Calculations on ScTaNb in #156 with WC yield a density of electronic states g(E) within roughly 0.2 eV on either side of the Fermi level of 1.209 states/eV per atom and a Fermi-surface average of vF of 2.954 10⁵ m/s.
With r²SCAN, we obtain for WGe₂ in #180 a density of electronic states g(E) within roughly 0.2 eV on either side of the Fermi level of 0.221 states/eV per atom.
Calculations on Sc₂GeN in #194 with PBEsol yield a density of electronic states g(E) within roughly 0.2 eV on either side of the Fermi level of 0.296 states/eV per atom.
Calculations on Ru₂CoAgAl₆ in #38 (pressurized to 20 GPa) with r2SCAN+SOC yield a density of electronic states g(E) within roughly 0.2 eV on either side of the Fermi level of 0.330 states/eV per atom.
With LDA, we obtain for LiFe₃C in #221 a density of electronic states g(E) within roughly 0.2 eV on either side of the Fermi level of 0.809 states/eV per atom, a spin polarisation in the vicinity of the Fermi level of -79.04 % and a largest local magnetic moment (spin contribution) of 1.746 μB.
With SOGGA, we obtain for Cu₂Ge₂PBi₃ in #5 a density of electronic states g(E) within roughly 0.2 eV on either side of the Fermi level of 0.263 states/eV per atom.
With r²SCAN, we obtain for In₄Sb in #164 (constrained to the In₄Bi lattice) a density of electronic states g(E) within roughly 0.2 eV on either side of the Fermi level of 0.422 states/eV per atom.
With PBEsol, we obtain for ZrMnZn₃Hg in #160 (+2.4% [0001] uniaxial strain) a density of electronic states g(E) within roughly 0.2 eV on either side of the Fermi level of 0.502 states/eV per atom, a spin polarisation in the vicinity of the Fermi level of -28.08 %, a largest local magnetic moment (spin contribution) of 2.756 μB, a total energy per atom referenced to zero strain of 2.993 meV/atom and a σ (uniaxial, tension positive) of 2.354 GPa.
Calculations on NbRu₂Ni in #123 ((100) plane strained biaxially by -3.6%) with HSE06 yield a density of electronic states g(E) within roughly 0.2 eV on either side of the Fermi level of 0.500 states/eV per atom and a Fermi-surface average of vF of 6.714 10⁵ m/s.
Calculations on IrCo₂PtAl₄ in #166 with LDA yield a density of electronic states g(E) within roughly 0.2 eV on either side of the Fermi level of 0.522 states/eV per atom, a spin polarisation in the vicinity of the Fermi level of 21.00 % and a largest local magnetic moment (spin contribution) of 0.486 μB.
Calculations on 3R-TaSe₂ (pressurized to 8 GPa) with r2SCAN+D3(BJ) yield a density of electronic states g(E) within roughly 0.2 eV on either side of the Fermi level of 0.717 states/eV per atom and a Fermi-surface average of vF of 3.127 10⁵ m/s.
Calculations on Co4PtSi5 in P4/m with PBEsol yield a density of electronic states g(E) within roughly 0.2 eV on either side of the Fermi level of 0.654 states/eV per atom, a spin polarisation in the vicinity of the Fermi level of -13.35 % and a largest local magnetic moment (spin contribution) of 0.305 μB.